compound, space group, system, functional, remark, result
Co substituting for Al at the Σ3 (112)[1-10] symmetric tilt grain boundary in CsCl-type RuAl, -, 2.29 solute atoms per nm², r2SCAN, -, "closest Co-Ru approach 2.53 Å; closest Co-Al approach 2.99 Å; Bader-analysis charge state of the cobalt solute (negative = electrons gained) 0.24 e; segregation-induced normal expansion of the grain boundary, relative to the undecorated boundary 0.00 Å"
gaseous CoCl(CO)3, -, name: tricarbonylchlorocobalt, r2SCAN-D4//ωB97X-D3(BJ), not checked against measurements, negative-ion vertical detachment energy 2.70 eV
one F atom replacing one O atom in amorphous In-Zn oxide (In:Zn atomic ratio 2:1), -, "O site, d(In–O) = 2.05, 2.11, 2.13 Å in the defect-free cell", DD-PBE0, a learned potential made the glass; not checked against measurements; one site in one model, (+/-) charge transition level below the CBM -0.26 eV
InGaZnO4 in a low-density amorphous state at 5.24 g/cm³, -, "O atom (bonded to 1 In, 1 Ga and 1 Zn; 3.18 Å from the defect) at an O vacancy (charge 0; the missing O was bonded to 1 Ga and 2 Zn; nearest metals Ga at 1.4 Å, Zn at 1.6 Å, Zn at 2.4 Å, Zn at 3.2 Å and In at 3.5 Å)", LAK on r2SCAN geometries, such values missed their lab check; a learned potential made the glass, ¹⁷O quadrupole coupling C_Q (eQV_zz/h) 4.73 MHz
α-cristobalite SiO2(101) with 4.9 single silanols per nm², -, "ordered monolayer of the silanetriol C12H25F3O3Si (O-H* + R-Si(OH)3 → O-Si(OH)2R* + H2O, R = 12,12,12-trifluorododecyl), 2.45 molecules per nm², 1 per cell", optB88-vdW on rev-vdW-DF2 geometries, this kind of calculation missed its lab check; such changes were mostly too negative; the silanes aren't cross-linked, coating-induced vacuum level shift without band bending 0.36 eV
loss of H⁺ from C2H3N3 to give C2H2N3⁻ in water, -, "ligand, in any protonation state: 1,2,4-triazole", PBE0-D3(BJ)/SMD//B3LYP-D4 with 12 explicit outer waters, the method's mean absolute error on like measurements is 1.6 log units, negative base-10 logarithm of the acid dissociation constant at 25 °C 8.9
cubic CoSi, P213, C at an interstitial site (C(i)), RPBE + defect scattering theory, "not checked against measurements; only the initial slope, as a whole at.% may add far less; may not be converged with the cell's size", "residual resistivity increase per at.% of defects, dilute limit 343 μΩ cm per at.%"
amorphous HfO2 with 6.7 F per nm², -, "reaction Hf(OCH3)* + F* + Si(CH3)3(OCH3)(g) → Hf(OCH3)2* + SiF(CH3)3(g) at a top Hf atom (originally bonded to 5 F and 1 O), 1.19 nm² cell", r2SCAN+rVV10, "not checked against measurements; one patch of a glass that a learned potential made; the surface is metastable, as it has a lower form", ΔE_uptake of the ligand -0.48 eV
"a 3-atom Al cluster on Ru(0001), with a full layer of H in fcc hollows", -, "lowest form found, unreacted with the surface", RPBE, the same calculation in r2SCAN+rVV10 missed its lab check; rests on an intact structure that is metastable against reacting with the surface, Eb/n relative to isolated adatoms (positive = attractive) 0.45 eV; energy required to detach a single atom from the cluster onto the bare surface as an isolated adatom 0.67 eV; formation energy per atom relative to the bulk metal 0.37 eV; binding energy per atom relative to free atoms (positive = bound) 2.79 eV
N vacancy close to the Si(001)/Si4O5N2 interface, -, "1.9 Å from interface 2 in a-Si4O5N2, coordinated by 3 Si", HISS, one site in one model; one charge is only metastable; the defect moves or rebonds away from this site; the same calculation in HSE06 missed its lab check, "ε(+1/-1) − E_VBM, Si 1.94 eV"
a-Al2O3 slab with 7.2 surface OH per nm², -, "reaction O-H* + Hf(MeCp)2Me2 → O-Hf(MeCp)Me2* + MeCpH (Hf(MeCp)2Me2 = dimethylbis(methylcyclopentadienyl)hafnium), 2.22 nm² surface unit cell, gas-phase pressure of 10 Pa", transition-state theory on ωB97M-V//r2SCAN+rVV10, r2SCAN+rVV10 missed its lab check on sticking probabilities; includes a surface proton's move; one patch of a glass that a learned potential made; the slab has a lower form; with estimated vibrations, decadic logarithm of the rate coefficient in s⁻¹ for reaction out of the adsorbed state at 250 °C 2.0
gas-phase electron-impact dissociative ionization e + TaFCl → TaF⁺ + Cl + 2e, -, -, CCSD(T)//ωB97X-D3(BJ), not checked against measurements; a ground state's spin is unsure, thermochemical threshold Eth(0 K) 12.57 eV